orthorhombic B3P2N (space group Imm2) | PBE+D3(BJ) | ΔH_f -0.52 eV atom⁻¹
AlB2-type magnesium diboride (space group P6/mmm), -2.4% biaxial strain in the (11-20) plane | DFT (r2SCAN) | bulk resistivity at room temperature 5.3 uOhm cm [measured: unstrained MgB2 (AlB2 type, P6/mmm): resistivity = 10 μΩ cm (300 K, clean sample)]
tetragonal CdPbSe2 (space group P-4m2) | HSE06@PBE | calculated band gap 1.31 eV
antiperovskite La3InN (space group Pm-3m) | PET-OMAD-S (machine-learned potential) | polycrystalline shear modulus in the Voigt-Reuss-Hill approximation 30.99 GPa | Hill-averaged Young's modulus 80.44 GPa | c11 124.5 GPa | c12 37.23 GPa | c44 24.57 GPa | Poisson's ratio (Hill) 0.298